Calculated properties

Compound & Case & Method & Remark & Initial-state chemical shift of the O 1s binding energy from its mean in the defect-free film [eV] & Initial-state ΔBE(O 1s) vs. the same atom without the defect [eV] \\
\hline
amorphous InGaZnO4 & O atom (bonded to 1 In and 3 Zn; 3.70 Å from the defect) at interstitial H (charge +1; as a hydroxyl; nearest metals Ga at 2.3 Å, Zn at 2.4 Å, Zn at 2.6 Å, In at 2.8 Å and In at 2.8 Å) & r²SCAN & not checked against measurements; a learned potential made the glass; includes a lasting rearrangement of the glass; without the cell's charged background, about 0.2 eV higher per unit of positive charge; with the core hole its sign may differ & 0.08 & 0.05 \\